Simulation summary

Al3Nb5Zr4 (space group Amm2, #38); PBEsol; E_form: -0.21 eV per atom
InCo2Sc2 (space group P4/mbm, #127); r2SCAN; E_form: -0.29 eV per atom
Tm2LiPS2 (space group R3m, #160); r2SCAN; E_form: -2.02 eV per atom
Ir4Ba3 (space group R-3m, #166); r2SCAN; E_form: -0.25 eV per atom
NbCaSr2Sb3O (space group Pnma, #62); r2SCAN; E_form: -1.41 eV per atom
Li4Si (space group I4/m, #87); r2SCAN; E_form: -0.23 eV per atom
Pt9Pd6P2 (space group R-3, #148); r2SCAN; E_form: -0.21 eV per atom
WSCl4 (space group P-1); r²SCAN+D4; E_form: -1.02 eV per atom